First-principles data

We ran r²SCAN+rVV10 on a Cmcm NbB(111)/Pmmn Cu3Sn(100) stack and found that its work of separation is 2.80 J/m², its shortest distance across the interface is 2.09 Å and its contact potential difference Φ(NbB) − Φ(Cu3Sn) is -0.594 eV.
We ran r²SCAN+rVV10 with HSE06 band edges on R-3m LiRhO2(0001) on a R-3c Al2O3(01-12) substrate and found that its valence band offset Ev(LiRhO2) − Ev(Al2O3) is 1.98 eV and its conduction band offset Ec(LiRhO2) − Ec(Al2O3) is -2.83 eV.
We ran r²SCAN+rVV10 on a Pnma Sb2S3(100)/Pa-3 FeS2(100) stack and found that its work of separation is 0.419 J/m², its shortest distance across the interface is 2.40 Å and its interfacial dipole is -0.192 eV.
We ran DFT (r2SCAN) on LaWN3 [R3c] and found that its ρ_calc is 9.34 g/cc, its energy above the lowest-energy combination of other phases is -93 meV per atom and its cohesive energy of the solid is 6.47 eV atom⁻¹.
When SnS on MoS2 is calculated with r²SCAN+rVV10, the areal binding energy is 19.6 meV/Å^2, the vdW gap width is 3.31 Å and the interfacial dipole is -0.174 eV.
When a Fm-3m ScN(100)/Pm-3m Na3OCl(100) stack is calculated with r²SCAN+rVV10, the work of separation is 1.48 J/m², the shortest distance across the interface is 2.19 Å and the interfacial dipole is 1.69 eV.
When Fm-3m PbSe(110) on F-43m DyNiSb(110) is calculated with r²SCAN+rVV10 with HSE06 band edges (remark: 4f levels left out), the valence band offset Ev(PbSe) − Ev(DyNiSb) is -0.686 eV and the conduction band offset Ec(PbSe) − Ec(DyNiSb) is -0.808 eV.
When Pm-3m TmTl(111)/Fm-3m Rb2Te(111) is calculated with r²SCAN+rVV10 with HSE06 band edges (remark: this method failed a lab check: a barrier's change between two metals on one substrate; 4f levels left out), the n-type Schottky barrier is -0.0780 eV and the p-type Schottky barrier is 2.60 eV.
We ran r²SCAN+rVV10 on a P4/nmm CuMnAs(001)/Pnma InSbS3(001) stack and found that its shortest distance across the interface is 2.22 Å and its interfacial dipole is -0.221 eV.
We ran r²SCAN+rVV10 on a Pbca HfO2(010)/R-3 SbI3(10-11) stack and found that its work of separation is 0.658 J/m², its shortest distance across the interface is 1.97 Å and its interfacial dipole is -0.106 eV.
We ran r²SCAN+rVV10 with HSE06 band edges on Fm-3m TaC(100)/F-43m InAs(110), coincidence cell 2 (remark: this method failed a lab check: a barrier's change between two metals on one substrate) and found that its n-type Schottky barrier is -0.223 eV and its p-type Schottky barrier is 0.513 eV.
When NiAl(110) on HfC(001) (rock salt structure) is calculated with r²SCAN+rVV10, the work of separation is 2.36 J/m², the adhesion energy Wad (capped at twice the metal's surface energy) is 2.36 J/m², the Young's contact angle is 79.5 ° and the interfacial spacing d is 2.22 Å.
We ran r²SCAN+rVV10 on a Fm-3m Pt(111)/Pbcm PbO(100) stack and found that its shortest distance across the interface is 2.74 Å and its interfacial dipole is 2.15 eV.
We ran r²SCAN+rVV10 on R-3m Sb(0001) on Ia-3 La2O3(110) and found that its shortest distance across the interface is 1.98 Å and its interfacial dipole is 1.84 eV.
When Pnna BiTaO4(010) on a P63mc ZnO(11-20) substrate is calculated with r²SCAN+rVV10 with HSE06 band edges, the valence band offset Ev(BiTaO4) − Ev(ZnO) is -0.740 eV and the conduction band offset Ec(BiTaO4) − Ec(ZnO) is 0.952 eV.
When AlGeTe3 [P-31m, No. 162] is calculated with HSE06 with spin-orbit coupling where it matters, over all directions, the conduction-band effective mass is 0.43 m_0.
We ran r²SCAN+rVV10 with HSE06 band edges on F-43m ScNiBi(110) on a P21/m ZrS3(001) substrate and found that its valence band offset Ev(ScNiBi) − Ev(ZrS3) is 1.69 eV and its conduction band offset Ec(ScNiBi) − Ec(ZrS3) is -0.0722 eV.
When a P63/mmc TiSe(10-10)/P2/c YTaO4(11-1) stack is calculated with r²SCAN+rVV10 (remark: this method failed a lab check: work of separation), the work of separation is 0.955 J/m².
We ran r²SCAN+rVV10 with HSE06 band edges on Pmn21 Cu2ZnSiS4(010) on R-3m Bi2Te2S(0001) and found that its valence band offset Ev(Cu2ZnSiS4) − Ev(Bi2Te2S) is -0.413 eV and its conduction band offset Ec(Cu2ZnSiS4) − Ec(Bi2Te2S) is 2.05 eV.
We ran HSE06 + SOC on the InAs/Ga0.875In0.125As heterojunction, strained to InP (001) and found that its conduction band offset Ec(In0.125Ga0.875As) − Ec(InAs) is 0.288 eV, its valence band offset Ev(InAs) − Ev(In0.125Ga0.875As) is 0.00973 eV, its calculated band gap Eg of InAs is 0.319 eV and its calculated band gap Eg of Ga0.875In0.125As is 0.616 eV.
We ran r²SCAN+rVV10 on a Pm-3m MgAg(100)/Cmce Ta3I7(001) stack and found that its shortest distance across the interface is 2.83 Å and its interfacial dipole is -1.39 eV.
We ran r²SCAN+rVV10 on a Fm-3m Al(111)/P-3m1 BaMg2P2(0001) stack and found that its shortest distance across the interface is 2.56 Å and its interfacial dipole is 1.13 eV.
When P63/mmc WSe2(0001) on a P-3m1 MgAl2C2(0001) substrate is calculated with r²SCAN+rVV10 with HSE06 band edges, the valence band offset Ev(WSe2) − Ev(MgAl2C2) is -0.820 eV and the conduction band offset Ec(WSe2) − Ec(MgAl2C2) is -1.93 eV.
We ran r²SCAN+rVV10 with HSE06 band edges on the IrO2(110)/monolayer PtSe2 junction (remark: this method failed a lab check: a barrier's change between two contacts, against spectra) and found that its n-type Schottky barrier is 0.846 eV and its p-type Schottky barrier is 0.896 eV.
We ran DFT (r2SCAN) on Hf2C [P42/mnm, No. 136] and found that its B0 is 186 GPa.
We ran a learned potential, on a structure that it relaxed and DFT didn't on rooseveltite (BiAsO4) (partner: Pt(111)) and found that its interfacial work of adhesion to (111)-oriented platinum, with both relaxation and energies from an ML potential rather than DFT is 0.80 J/m², its wetting ratio with Pt(111) from a machine-learned potential (structure relaxed with that potential, not with DFT) is 0.18 and its ML-potential excess energy per unit area of the interface with Pt(111) (relaxed with the same potential only, not with DFT) is 1.95 J/m².
When the CdTe0.625S0.375/Mg0.0625Cd0.9375Te heterojunction, strained to Mg0.0625Cd0.9375Te (001) is calculated with HSE06 + SOC, the conduction band offset Ec(Cd0.9375Mg0.0625Te) − Ec(CdS0.375Te0.625) is 0.348 eV, the valence band offset Ev(CdS0.375Te0.625) − Ev(Cd0.9375Mg0.0625Te) is -0.0822 eV, the calculated band gap Eg of CdTe0.625S0.375 is 1.10 eV and the calculated band gap Eg of Mg0.0625Cd0.9375Te is 1.36 eV.
When Pm-3m CsHgF3(110) on a Pnma YF3(111) substrate is calculated with r²SCAN+rVV10 with HSE06 band edges, the valence band offset Ev(CsHgF3) − Ev(YF3) is 2.57 eV and the conduction band offset Ec(CsHgF3) − Ec(YF3) is -5.42 eV.
We ran r²SCAN+rVV10 with HSE06 band edges on Pnma Ca2Sn(100) on an I-42m Ag2BaGeS4(001) substrate and found that its valence band offset Ev(Ca2Sn) − Ev(Ag2BaGeS4) is 2.01 eV and its conduction band offset Ec(Ca2Sn) − Ec(Ag2BaGeS4) is 0.767 eV.
We ran r²SCAN+rVV10 on a R-3m Pt3Te4(0001)/P-31m SrSb2O6(10-11) stack and found that its shortest distance across the interface is 2.97 Å and its interfacial dipole is -0.617 eV.
When P63/mmc Al5C3N(0001) on P42/mnm MnF2(101) is calculated with r²SCAN+rVV10, the work of separation is 1.05 J/m², the shortest distance across the interface is 1.86 Å and the interfacial dipole is -0.685 eV.
We ran r²SCAN+rVV10 on a bilayer with ZrSSe on top of WSTe (remark: unreliable, as it has next to no gap) and found that its areal binding energy is 16.9 meV/Å^2, its vdW gap width is 3.66 Å and its interfacial dipole is 0.688 eV.